Computed values

* gallium nitride, Cd-on-Ga substitution adjacent to a Ca-on-Ga substitution, charge +1, spin 3/2, about C1 symmetry, nucleus: Ga with 4 N at 1.91 to 1.94 Å, 5.45 Å from the atom with the most spin: HSE06 (remark: a state with opposed spins is lower; the ground state is unsure) quadrupole coupling eQVzz/h of ⁶⁹Ga 10.7 MHz, field-gradient asymmetry η 0.46, net spin on the atom (in its Voronoi cell) -0.006 electrons, net s spin on the atom (in its PAW sphere) -0.005 electrons, net p spin on the atom (in its PAW sphere) -0.011 electrons, net d spin on the atom (in its PAW sphere) 0.009 electrons
* monoclinic gallium(III) oxide, C-on-O substitution, charge -1, spin 1/2, on the O site with 3 Ga at a mean 1.87 Å, about Cs symmetry, nucleus: Ga with 1 C at 1.87 Å and 3 O at 1.87 to 1.91 Å, 1.87 Å from the atom with the most spin, mean of 2 alike: PBEsol on HSE06 geometries quadrupole coupling eQVzz/h of ⁶⁹Ga -42.9 MHz, net spin on the atom (in its Voronoi cell) 0.017 electrons